When Sc₈NSe₃S₃ (No. 166) is calculated with r2SCAN meta-GGA, the minimum scandium–nitrogen bond distance d_min is 2.27 Å, the minimum scandium–sulfur bond distance d_min is 2.51 Å and the minimum scandium–selenium bond distance d_min is 2.71 Å.
We ran r2SCAN meta-GGA on NiIrCu2 (P4mm) and found that its average interband ε₂ between 800 and 2500 nm is 68.